Ru12Al2Ga in I4/m by HSE (remark: doubtful: it includes the strain energy of another functional's geometry) => energy of mixing from Ru4Ga and Ru4Al in the I4/m structure -1.266 meV/atom